When a Zn atom (bonded to 3 O; to 4 O without the defect; 2.60 Å from the defect) at an O vacancy (charge +2; the missing O was bonded to 2 Ga and 1 Zn; nearest metals Ga at 2.1 Å, Zn at 2.6 Å, Zn at 3.0 Å, Ga at 3.3 Å and Zn at 3.4 Å) in amorphous oxide of Ga and Zn in the atomic ratio 1:5 is calculated with LAK on r2SCAN geometries (remark: such values missed their lab check; a learned potential made the glass), the quadrupole coupling C_Q of ⁶⁷Zn is 49.7 MHz.